First-principles data

| compound | symmetry | case | functional | remark | result |
|---|---|---|---|---|---|
| Zr8Rh | #139 | - | HSE12s | - | calculated bandgap 0.00 eV |
| Ti3MnRh2 | #123 | substitutional tungsten impurity at the titanium site (WTi) (14-fold site), 1 in 12 | DFT (r2SCAN) | - | substitutional energy 1.67 eV |
| Sr4HgPb2 | #166 | substitutional indium impurity at the lead site (InPb), 1 in 8 | DFT (r2SCAN) | - | lattice parameter a 5.712 Å; unit-cell edge length c 28.04 Å; mean dopant–neighbour distance over the 8 closest atoms 3.520 Å; volume change per atom 0.034 % |
| Ca2ZrSnP2N2 | #10 | - | DFT (r2SCAN) | - | mass per unit volume 4.372 g/cm^3; mean nearest-neighbour (NN) spacing 2.495 Å; lattice parameter a 6.510 Å; unit-cell parameter b 3.579 Å; unit-cell edge length c 6.619 Å; angle between the a and c axes of the conventional cell 110.6 deg |
| Ir2Co2NiAl5 | - | (110) film, about 8 Å thick ({101} on the underlying tetragonal axes), with Pt for the outermost Al | BLYP | - | total magnetic moment per atom 0.13 Bohr magnetons per atom |
| MgPb2S2Se | P-3m1 | - | hybrid DFT (HSE06) | - | ΔH_f -0.84 eV atom⁻¹ |
| Ga13C2 | R-3m | - | DFT-LDA | - | calculated bandgap 0.00 eV |
| La2AgSi3 | #69 | substitutional barium impurity at the lanthanum site (BaLa) (next to 4 Ag and 8 Si), 1 in 8 | AM05 | - | density of states within about 0.4 eV of the Fermi energy 0.453 states/eV per atom |
| Ga5Al3Sb8 | #8 | neutral antimony antisite on the gallium site (SbGa) (site 3 of 5), 48-atom cell, from the pure elements | PET-OMat-S (machine-learned potential) | - | ΔE_f 1.55 eV |
| MgPb2SSe2 | P3m1 | neutral Pb-on-S antisite, 24-atom cell, from the pure elements | hybrid DFT (HSE06) | doubtful: it includes the strain energy of another functional's geometry | ΔE_f 3.78 eV |
| BaCa3Rh8In4 | #166 | - | SevenNet-l3i5 (machine-learned potential) | - | ΔH_f -0.33 eV atom⁻¹ |
| stannite copper cadmium germanium selenide | - | substitutional ruthenium impurity at the copper site (RuCu), 10% Ru | DFT (r2SCAN) | - | lattice parameter a 5.782 Å; unit-cell edge length c 11.15 Å; mean dopant–neighbour distance over the 4 closest atoms 2.479 Å; volume change per atom 0.878 % |